Computed values

When orthorhombic PtPdSi₄ (Fdd2) is calculated with DFT-r2SCAN (remark: doubtful: the k-mesh, or the interpolation on it, may be too coarse), the electronic DOS in a window of about ±0.4 eV centered on the Fermi energy is 0.319 states/eV per atom.

We ran TM on tetragonal W₄TaSi₁₀ (I4/mmm) and found that its electronic DOS in a window of about ±0.4 eV centered on the Fermi energy is 0.173 states/eV per atom.

We ran DFT-r2SCAN on orthorhombic SnCuMgS₄ (Imma) and found that its electronic DOS in a window of about ±0.4 eV centered on the Fermi energy is 0.666 states/eV per atom.

When Si substituting for O (next to 1 Al and 2 W) in WAlO4 (Cmmm) (25% Si) is calculated with DFT-HSE06, the electronic DOS in a window of about ±0.4 eV centered on the Fermi energy is 0.164 states/eV per atom.

When Hf2MnIr (P4/mmm) is calculated with r2SCAN+rVV10, the electronic DOS in a window of about ±0.4 eV centered on the Fermi energy is 0.311 states/eV per atom.

We ran DFT-PBEsol on lithium at the palladium position (Li_Pd) in tetragonal Tl₂Pd (I4/mcm) (1 in 8) and found that its electronic DOS in a window of about ±0.4 eV centered on the Fermi energy is 0.406 states/eV per atom.

When tetragonal ordered W₀.₅Mo₁.₅N (P4̄m2) is calculated with DFT-HSE06, the electronic DOS in a window of about ±0.4 eV centered on the Fermi energy is 0.485 states/eV per atom.

We ran optB88-vdW on Mg14InGa (P4/mmm) (remark: doubtful) and found that its electronic DOS in a window of about ±0.4 eV centered on the Fermi energy is 0.361 states/eV per atom.

We ran HISS on a neutral missing gallium atom (V_Ga) (next to 3 Ru and 6 Sc) in hexagonal GaRuSc (P6̄2m) (27-atom cell) and found that its electronic DOS in a window of about ±0.4 eV centered on the Fermi energy is 0.306 states/eV per atom.

When orthorhombic CuRuO₄ (Pnc2) is calculated with DFT-PBEsol, the electronic DOS in a window of about ±0.4 eV centered on the Fermi energy is 0.581 states/eV per atom.

We ran DFT-PBEsol on a neutral missing zinc atom (V_Zn) (site 3 of 3) in orthorhombic AlZn₅Y₆ (Cmmm) (36-atom cell) and found that its electronic DOS in a window of about ±0.4 eV centered on the Fermi energy is 0.863 states/eV per atom.

We ran DFT-PBEsol on the neutral aluminum self-interstitial (Alᵢ) in tetragonal Al₇ZnBa₂ (P4̄m2) (40-atom cell) and found that its electronic DOS in a window of about ±0.4 eV centered on the Fermi energy is 0.303 states/eV per atom.

When neutral antisite tantalum on the tungsten sublattice (Ta_W) in orthorhombic ordered Ta₀.₅Nb₀.₅W₀.₅Mo₀.₅ (Cmm2) (36-atom cell) is calculated with r2SCAN+SOC (remark: doubtful), the electronic DOS in a window of about ±0.4 eV centered on the Fermi energy is 0.710 states/eV per atom.

We ran DFT-PBEsol on a neutral missing palladium atom (V_Pd) in trigonal Pd₃Pt₃GeSi₂ (P3) (27-atom cell) and found that its electronic DOS in a window of about ±0.4 eV centered on the Fermi energy is 0.223 states/eV per atom.

When the neutral aluminum self-interstitial (Alᵢ) in tetragonal Sn₂AlY (P4/mmm) (32-atom cell) is calculated with DFT (LDA), the electronic DOS in a window of about ±0.4 eV centered on the Fermi energy is 0.404 states/eV per atom.

When orthorhombic Au₃Zr (Pmmn) is calculated with DFT-PBEsol, the electronic DOS in a window of about ±0.4 eV centered on the Fermi energy is 0.449 states/eV per atom.

When a neutral missing sulfur atom (V_S) in trigonal TaZrHfS₆ (P312) (27-atom cell) is calculated with rVV10, the electronic DOS in a window of about ±0.4 eV centered on the Fermi energy is 0.449 states/eV per atom.

We ran optB88-vdW on ZrTaSe2Te2 (P-3m1) and found that its electronic DOS in a window of about ±0.4 eV centered on the Fermi energy is 0.399 states/eV per atom.

When tetragonal Ti₂Si (I4/mcm) is calculated with DFT-PBEsol, the electronic DOS in a window of about ±0.4 eV centered on the Fermi energy is 0.639 states/eV per atom.

We ran HSE06+D3(BJ) on a neutral Se vacancy (site 5 of 8) in TaTi2SnSe8 (P3m1) (36-atom cell) and found that its electronic DOS in a window of about ±0.4 eV centered on the Fermi energy is 0.217 states/eV per atom.

We ran optPBE-vdW on Ga substituting for Hf in 1T-HfTe2 (P-3m1) (1 in 9) and found that its electronic DOS in a window of about ±0.4 eV centered on the Fermi energy is 0.307 states/eV per atom.

When cerium at the yttrium position (Ce_Y) in ThSi2-type yttrium disilicide (I4₁/amd) (1 in 10) is calculated with r2SCAN+rVV10, the electronic DOS in a window of about ±0.4 eV centered on the Fermi energy is 0.555 states/eV per atom.

When As substituting for Si (site 4 of 4) in CoPd3Si4 (Pm) (1 in 16) is calculated with DFT-r2SCAN, the electronic DOS in a window of about ±0.4 eV centered on the Fermi energy is 0.275 states/eV per atom.

When Cu substituting for Ni (site 3 of 4) in Sc2Ni9Ga (P4/mmm) (1 in 36) is calculated with DFT-r2SCAN (remark: doubtful: two programs disagree under PBEsol), the electronic DOS in a window of about ±0.4 eV centered on the Fermi energy is 0.616 states/eV per atom, the net spin magnetization integrated over the cell is 7.335 μB and the largest atomic spin magnetic moment is 0.444 μB.